Calculated properties

Task: estimate the r2SCAN+rVV10 result for CN4Si2 (space group Aea2) (uniaxial ε_[010] = +1%, ε_⊥ = 0) (remark: doubtful: the result may have an error that comes from the set-up or the analysis).
Answer: m_e* 0.97 m_e

Task: estimate the rev-vdW-DF2 result for Mg2Ga2S2Se3 (space group P-3m1).
Answer: m_e* 0.13 m_e

Q: What does DFT-PBEsol give for BiS3Sc (space group R3c) (biaxially strained by -1% in the (0001) plane)?
A: The m_e* is 0.66 m_e.

Q: What does LDA+U give for Cs2Li4MoO6 (space group P-3m1)?
A: The m_e* is 1.20 m_e.

Task: estimate the vdW-DF3-opt2 result for Al3GaO4 (space group C2) (remark: doubtful).
Answer: m_e* 0.93 m_e

Q: What does DFT-PBEsol give for C3Ga3Sc (space group P63/mmc)?
A: The m_e* is 0.50 m_e.

Q: What does DFT-r2SCAN give for CdLi2STe (space group P3m1) (biaxially strained by +1.5% in the (0001) plane)?
A: The m_e* is 0.19 m_e.

Q: What does HSE06+D3(BJ) give for C8H6Br4 (space group P-1) (remark: doubtful)?
A: The m_e* is 2.52 m_e.

Q: What does mTASK give for LiZrIrSn (space group F-43m)?
A: The m_e* is 0.49 m_e.

Task: estimate the HSE12 result for O2Sc (space group C2/m).
Answer: m_e* 1.45 m_e

Task: estimate the DFT-PBEsol result for Be3HgZn3Se7 (space group R3m).
Answer: m_e* 0.13 m_e

Q: What does r2SCAN+D3(BJ) give for C2H4N2O2 (space group P21/c)?
A: The m_e* is 1.26 m_e.

Q: What does DFT-HSE06 give for Br5Cs2HfI (space group I4mm) (remark: doubtful)?
A: The m_e* is 1.50 m_e.

Task: estimate the optB88-vdW result for MoSe4Te4W3 (space group Cm) (remark: doubtful).
Answer: m_e* 0.53 m_e

Task: estimate the rVV10 result for C12H8N2Se4 (space group P-1).
Answer: m_e* 0.48 m_e

Task: estimate the DFT-PBEsol result for Ga2MgN4Sn (space group Pmm2).
Answer: m_e* 0.11 m_e

Task: estimate the mBJ result for KO (space group Cmce) (uniaxial ε_[100] = +1.5%, ε_⊥ = 0).
Answer: m_e* 1.29 m_e

Task: estimate the rVV10 result for FeNb2S6 (space group Cm) (remark: doubtful).
Answer: m_e* 0.54 m_e

Task: estimate the DFT-r2SCAN result for N4Na2TiW (space group I-4) (remark: doubtful).
Answer: m_e* 0.85 m_e

Task: estimate the optB88-vdW result for BrI3InSc (space group P1).
Answer: m_e* 2.75 m_e

Task: estimate the DFT-PBEsol result for CaN4SrTi2 (space group P4mm) (remark: doubtful).
Answer: m_e* 0.22 m_e

Task: estimate the DFT (LDA) result for C18H12P4 (space group P-1) (at p = 1 GPa).
Answer: m_e* 0.96 m_e

Task: estimate the DFT-PBEsol result for Br6K2ScTl (space group R3) (remark: doubtful).
Answer: m_e* 3.23 m_e

Task: estimate the DFT-r2SCAN result for Cs2KHSe2O8 (space group C2/m).
Answer: m_e* 0.57 m_e

Task: estimate the DFT-PBEsol result for F6TaTl (space group R-3m) (remark: doubtful).
Answer: m_e* 4.74 m_e

Task: estimate the vdW-DF-cx result for pyrite N2Pt ([001] axis strained uniaxially by +1.5%).
Answer: m_e* 0.57 m_e

Q: What does HSE06+D3(BJ) give for C4H5BrClN3 (space group P-1)?
A: The m_e* is 3.45 m_e.

Task: estimate the rev-vdW-DF2 result for HgN3 (space group P21/c) (at p = 1.5 GPa).
Answer: m_e* 1.41 m_e

Task: estimate the HSE06+D3 result for C2H6Zn (space group P21/c).
Answer: m_e* 0.62 m_e

Q: What does DFT-r2SCAN give for AgAsCdS4 (space group I-4)?
A: The m_e* is 0.33 m_e.

Q: What does DFT (LDA) give for In2Mg3O6 (space group R3m)?
A: The m_e* is 0.28 m_e.

Task: estimate the rVV10 result for C16H4F6P2Se2 (space group P-1) (at p = 1.5 GPa).
Answer: m_e* 3.18 m_e